Sc3Hf5N8 (R-3m), (01-12) surface by r2SCAN meta-GGA (remark: on the ScHf3N4 side of (01−12), O next to Hf, H to N) → E_FS(H2O dissociation, adjacent fragments, r²SCAN) -0.99 eV